| formula | symmetry | case | method | result |
|---|---|---|---|---|
| rhombohedral AuInSn intermetallic | R-3m | (0001) slab, d_slab = 22.9 Å | PBEsol | average nearest-neighbor distance 2.839 angstrom; geometric slab thickness excluding atomic radii 20.90 angstrom; shortest interatomic distance 2.810 angstrom |
| L12-ordered Fe3Pt | - | (111) slab, d_slab = 8.5 Å | PBEsol | average nearest-neighbor distance 2.568 angstrom; geometric slab thickness excluding atomic radii 6.362 angstrom; shortest interatomic distance 2.542 angstrom |
| monoclinic In2 Sb2 Se1 Te5 | Cm | (010) slab, d_slab = 4.3 Å | PBE | average nearest-neighbor distance 2.741 angstrom; geometric slab thickness excluding atomic radii 5.174 angstrom; shortest interatomic distance 2.582 angstrom |
| rock-salt BaS | Fm-3m | (110) slab, d_slab = 6.8 Å | PBE | average nearest-neighbor distance 3.145 angstrom; geometric slab thickness excluding atomic radii 4.378 angstrom; shortest interatomic distance 3.130 angstrom |
| rhombohedral Bi1 Ga1 In1 Sb1 | R3m | (11-20) slab, d_slab = 9.1 Å | PBEsol | average nearest-neighbor distance 2.731 angstrom; geometric slab thickness excluding atomic radii 7.947 angstrom; shortest interatomic distance 2.654 angstrom |
| S5 Se1 W3 | - | atomically thin sheet | LDA | average nearest-neighbor distance 2.403 angstrom; thickness excluding van der Waals radii 3.288 angstrom; length of lattice vector a 5.454 angstrom; avg. distance from Se to its 3 NNs 2.516 angstrom; avg. distance from S to its 3 NNs 2.390 angstrom |
| CuAu-type NiPt | - | (110) slab, d_slab = 9.6 Å | PBE | average nearest-neighbor distance 2.601 angstrom; geometric slab thickness excluding atomic radii 7.640 angstrom; shortest interatomic distance 2.577 angstrom |
| orthorhombic platinum palladium silicide PtPdSi2 | Pmn21 | (010) slab, d_slab = 16.6 Å | r2SCAN | average nearest-neighbor distance 2.413 angstrom; geometric slab thickness excluding atomic radii 15.71 angstrom; shortest interatomic distance 2.373 angstrom |
| L10 NiFe | - | (110) slab, d_slab = 7.0 Å | PBEsol | average nearest-neighbor distance 2.436 angstrom; geometric slab thickness excluding atomic radii 5.239 angstrom; shortest interatomic distance 2.428 angstrom |
| rhombohedral Cd5 S4 Se1 | R3m | (11-20) slab, d_slab = 6.2 Å | r2SCAN | average nearest-neighbor distance 2.499 angstrom; geometric slab thickness excluding atomic radii 4.731 angstrom; shortest interatomic distance 2.461 angstrom |
| monoclinic Co2AgCu intermetallic | Cm | (010) slab, d_slab = 3.9 Å | PBEsol | average nearest-neighbor distance 2.366 angstrom; geometric slab thickness excluding atomic radii 2.849 angstrom; shortest interatomic distance 2.154 angstrom |
| orthorhombic tantalum tungsten oxide TaWO4 | Cmmm | (100) slab, d_slab = 3.5 Å | PBEsol | average nearest-neighbor distance 1.955 angstrom; geometric slab thickness excluding atomic radii 2.681 angstrom; shortest interatomic distance 1.923 angstrom |
| orthorhombic AuCuSn2 intermetallic | Pnnm | (001) slab, d_slab = 8.8 Å | PBE | average nearest-neighbor distance 2.712 angstrom; geometric slab thickness excluding atomic radii 6.654 angstrom; shortest interatomic distance 2.672 angstrom |
| brookite TiO2 | Pbca | (010) surface, 4.6 Å film | PBEsol | average nearest-neighbor distance 1.819 angstrom; geometric slab thickness excluding atomic radii 3.914 angstrom; shortest interatomic distance 1.804 angstrom |
| L12 MgAg3 | Pm-3m | (111) surface, 4.7 Å film | PBEsol | average nearest-neighbor distance 2.869 angstrom; geometric slab thickness excluding atomic radii 2.372 angstrom; shortest interatomic distance 2.866 angstrom |
| HfZrN2 | Pmmn | (100) surface, 4.7 Å film | PBEsol | average nearest-neighbor distance 2.096 angstrom; geometric slab thickness excluding atomic radii 3.035 angstrom; shortest interatomic distance 2.035 angstrom |
| monoclinic nickel aluminum antimonide Ni3Al2Sb2 | Cm | (010) slab, d_slab = 3.9 Å | PBE | average nearest-neighbor distance 2.421 angstrom; geometric slab thickness excluding atomic radii 2.992 angstrom; shortest interatomic distance 2.342 angstrom |
| tetragonal Ru2CoPtAl4 intermetallic | P4/mmm | (110) slab, d_slab = 4.2 Å | PBEsol | average nearest-neighbor distance 2.484 angstrom; geometric slab thickness excluding atomic radii 2.244 angstrom; shortest interatomic distance 2.386 angstrom |
| rhombohedral nickel cobalt oxide NiCoO2 | R-3m | (11-20) slab, d_slab = 8.3 Å | PBEsol | average nearest-neighbor distance 1.805 angstrom; geometric slab thickness excluding atomic radii 6.842 angstrom; shortest interatomic distance 1.771 angstrom |
| monoclinic cobalt copper telluride CoCuTe4 | P21/c | (001) slab, d_slab = 12.7 Å | PBEsol | average nearest-neighbor distance 2.522 angstrom; geometric slab thickness excluding atomic radii 11.24 angstrom; shortest interatomic distance 2.432 angstrom |
| rhombohedral gallium aluminum phosphide GaAlP2 | R3m | (11-20) slab, d_slab = 7.8 Å | PBE | average nearest-neighbor distance 2.353 angstrom; geometric slab thickness excluding atomic radii 6.257 angstrom; shortest interatomic distance 2.342 angstrom |
| rhombohedral Cd2 I1 P1 | R3m | (11-20) slab, d_slab = 4.3 Å | PBEsol | average nearest-neighbor distance 2.539 angstrom; geometric slab thickness excluding atomic radii 3.029 angstrom; shortest interatomic distance 2.440 angstrom |
| tetragonal Fe4Co intermetallic | I4/m | (110) slab, d_slab = 13.5 Å | PBE | average nearest-neighbor distance 2.444 angstrom; geometric slab thickness excluding atomic radii 12.46 angstrom; shortest interatomic distance 2.386 angstrom |
| Bi2Sb2Te5Se | Cm | sheet, 1 layer | PBE+D3(BJ) | average nearest-neighbor distance 2.989 angstrom; thickness excluding van der Waals radii 7.565 angstrom; length of lattice vector a 4.257 angstrom; b 7.372 angstrom |